DFT results

compound, symmetry, case, method, remark, result, observed
AlGeTe3, -, "neutral Ge vacancy in a sheet, 40-atom cell, from the pure elements", mBEEF, doubtful: it includes the strain energy of another functional's geometry, E_form 2.41 eV, -
6R-tantalum diselenide, "R3m, no. 160", -, HSE06 hybrid DFT, -, electronic density of states near the Fermi level (within about 0.4 eV) 0.459 states/eV per atom, -
orthorhombic Sr2Zn4Ga3Ge, "C222, no. 21", "neutral antisite Ga on the Zn sublattice (Ga_Zn) (site 1 of 3), 30-atom cell", r²SCAN+D3(BJ), -, electronic density of states near the Fermi level (within about 0.4 eV) 0.305 states/eV per atom, -
monoclinic ordered HfTe1.5Se1.5, "Pm, no. 6", -, BEEF-vdW, -, ΔEf -0.78 eV/atom, -
orthorhombic CaTi2O4, "Cmcm, no. 63", "Se substituting for O (Se_O) (next to 2 Ca and 3 Ti), 1 in 24", DFT (PBEsol), -, electronic density of states near the Fermi level (within about 0.4 eV) 0.427 states/eV per atom, -
orthorhombic V3W3Mo2, "Immm, no. 71", "(100)-oriented surface, 6.1 Å film", HSE06 hybrid DFT, doubtful: it includes the strain energy of another functional's geometry, γ_surf 3.69 J m⁻², -
Hf3Zr3NiSb2, P31m, "neutral H interstitial, 27-atom cell", r2SCAN meta-GGA, -, electronic density of states near the Fermi level (within about 0.4 eV) 0.602 states/eV per atom, -
M'-type ytterbium tantalate, -, "(010)-oriented surface, 10.7 Å film", HSE06 hybrid DFT, 4f levels left out, electron affinity (EA) 3.09 eV, -
WMoRhAl5, P4/mmm, "Si substituting for Al (next to 6 Al, 2 Mo, 2 Rh and 2 W), 1 in 20", r2SCAN meta-GGA, -, ΔE_sub 0.19 eV, -
Si2Se, -, 2D form, HISS, -, ionization potential 5.54 eV, -
orthorhombic Ni5Ga6, "Immm, no. 71", "(001)-oriented surface, 11.9 Å film", r2SCAN meta-GGA, -, electron work function 4.73 eV, -
Mg2La3In4, C2/m, "neutral Mg vacancy, 36-atom cell, from the pure elements", SevenNet-0 (machine-learned potential), -, E_form 0.69 eV, -
ZrTi4Co, P4/mmm, "(110) surface, 8.4 Å film", r2SCAN meta-GGA, doubtful, computed VBM–CBM gap 0.00 eV, -
tetragonal Hf4NbC2N3, "I4mm, no. 107", -, MS-B86bl, -, electronic density of states near the Fermi level (within about 0.4 eV) 0.289 states/eV per atom, -
PdSn, P63/mmc, "(10-10) surface, 10.6 Å film", optB88-vdW, -, computed VBM–CBM gap 0.00 eV, "bulk PdSn (B31, Pnma): band gap 0 eV (a metal, no gap)"
monoclinic FeAs4, "C2/m, no. 12", "(001)-oriented surface, 13.9 Å film", optPBE-vdW, -, electronic density of states near the Fermi level (within about 0.2 eV) 0.485 states/eV per atom, -
orthorhombic Ni13Cu3, "Amm2, no. 38", "Co substituting for Ni (Co_Ni) (site 2 of 7), 1 in 26", r2SCAN meta-GGA, -, lattice parameter along the a axis 6.987 Å; lattice parameter b 6.968 Å; cell length c 7.017 Å; avg. dopant–NN distance (12 neighbors) 2.467 Å; volume change per atom 0.081 %, -
trigonal RuIrPd, "P3m1, no. 156", "(11-20)-oriented surface, 4.1 Å film", r²SCAN+SOC, doubtful: it includes the strain energy of another functional's geometry, γ_surf 2.66 J m⁻², -
monoclinic Sn2BiSbSe4S, "Cm, no. 8", -, PET-OMAD-S+D3(BJ) (machine-learned potential), -, ΔEf -0.36 eV/atom, -
monoclinic lutetium(III) oxide, -, "(100)-oriented surface, 4.5 Å film", r²SCAN+D3(BJ)-ATM, -, γ_surf 1.62 J m⁻², -
orthorhombic Ir2Rh, "Immm, no. 71", "(001)-oriented surface, 4.0 Å film", r2SCAN meta-GGA, -, electron work function 4.85 eV, -
BaAgBiSe3, P21/m, "(010) surface, 8.5 Å film", HISS, -, computed Eg (direct) 2.358 eV, -
orthorhombic Ni2MoGe3, "Pmc21, no. 26", -, MS1, -, electronic density of states near the Fermi level (within about 0.4 eV) 0.304 states/eV per atom, -
orthorhombic Ta5Co, "Cmmm, no. 65", -, DFT (PBEsol), -, electronic density of states near the Fermi level (within about 0.2 eV) 0.893 states/eV per atom, -
Ta8Cr, I4/mmm, "(110) surface, 20.6 Å film", HISS, -, electronic density of states near the Fermi level (within about 0.2 eV) 0.902 states/eV per atom, -
orthorhombic Sc2MnTeO8, "Cmmm, no. 65", -, HSE06 hybrid DFT, -, computed widest gap in the density of states around EF 2.204 eV; computed energy gap between occupied and unoccupied states 2.204 eV; maximum local spin moment 2.784 Bohr magnetons, -
tetragonal ScRu4Sn3, "I4/mmm, no. 139", "(100)-oriented surface, 4.5 Å film", HSE06 hybrid DFT, -, electronic density of states near the Fermi level (within about 0.2 eV) 0.646 states/eV per atom, -
tetragonal ScSiGeTaO8, "I-4m2, no. 119", "Nb substituting for Ta (Nb_Ta), 1 in 4", r2SCAN meta-GGA, -, lattice parameter along the a axis 6.556 Å; cell length c 6.055 Å; avg. dopant–NN distance (8 neighbors) 2.129 Å; volume change per atom 0.014 %, -
La2C2O, -, "(010)-cut slab, about 9 Å thick (on the ordered crystal's own axes), with N for the outermost C", DFT (PBEsol), -, computed VBM–CBM gap 0.00 eV, -
trigonal Cs2TaBr6, "P-3m1, no. 164", "(0001)-oriented surface, 6.3 Å film", WC, -, computed VBM–CBM gap 0.00 eV, -
monoclinic TaS4, "C2/c, no. 15", "Se substituting for S (Se_S) (site 4 of 4), 1 in 32", HSE06+D3(BJ), -, computed widest gap in the density of states around EF 1.329 eV; computed energy gap between occupied and unoccupied states 1.329 eV, -
cubic GaAlGe, "F-43m, no. 216", "(110)-oriented surface, 4.4 Å film", r2SCAN meta-GGA, -, computed VBM–CBM gap 0.00 eV, -